First-principles data

* ordered Mg0.4Hg0.2Zn0.4Se (No. 160): r2SCAN meta-GGA (remark: without LO-TO splitting) highest-frequency Γ mode without LO–TO splitting 325 cm⁻¹
* HfTiPd (No. 129): GGA-PBEsol (remark: without LO-TO splitting) highest-frequency Γ mode without LO–TO splitting 295 cm⁻¹